Computed values

r2SCAN+rVV10 run on OH adsorption complex on clean Ag(111), coverage 0.87 per nm², intact finished: shortest adsorbate–surface O–Ag distance = 2.26 Å, largest-magnitude change in O-H bond length on adsorption (signed) = -0.011 Å